Computed values

Compound, Symmetry, Case, Theory, Result
trigonal YSb₄Te₇, "P3̄m1, no. 164", "Mn(Sb) center (6-fold site), 1 of 12 replaced", rVV10, lattice constant a 4.404 Å; lattice constant c 24.05 Å; average nearest-neighbor distance at the 6-coordinate dopant site 2.951 Å; relative change in mean atomic volume -1.847 %
rhombohedral IrRh₂Ni₂Al₅, "R3m, no. 160", "Si(Al) center (next to 1 Ir, 1 Ni and 6 Rh), 20% Si-doped", r2SCAN, lattice constant a 4.147 Å; lattice constant c 25.38 Å; average nearest-neighbor distance at the 8-coordinate dopant site 2.501 Å; relative change in mean atomic volume -1.278 %
tetragonal ReSTe, "I4̄m2, no. 119", "Ru(Re) center, 1 of 8 replaced", r2SCAN, lattice constant a 7.159 Å; lattice constant c 10.19 Å; average nearest-neighbor distance at the 3-coordinate dopant site 2.373 Å; relative change in mean atomic volume 0.320 %
ilmenite cadmium metastannate, "R3̄, no. 148", "Ru(Cd) center, 1 of 8 replaced", r2SCAN, lattice constant a 5.477 Å; lattice constant c 14.93 Å; average nearest-neighbor distance at the 6-coordinate dopant site 2.204 Å; relative change in mean atomic volume -1.386 %
MnFe2Cd, P4/mmm, -, r2SCAN, lattice constant a 3.825 Å; lattice constant c 4.016 Å
tetragonal Ta₃In, "P4/mmm, no. 123", -, r2SCAN, lattice constant a 3.432 Å; lattice constant c 6.355 Å; mass density 14.59 g/cm3; average nearest-neighbour interatomic distance 2.868 Å; minimum distance between any two atoms 2.834 Å
tetragonal Co₅Ni₄, "I4/mmm, no. 139", -, PBEsol, lattice constant a 7.340 Å; lattice constant c 3.467 Å
orthorhombic Ta₅Al₃, "Fmmm, no. 69", "Sn(Ta) center (14-fold site), 1 of 20 replaced", r2SCAN, lattice constant a 9.576 Å; length of lattice vector b 9.572 Å; lattice constant c 11.92 Å; average nearest-neighbor distance at the 14-coordinate dopant site 3.048 Å; relative change in mean atomic volume 0.683 %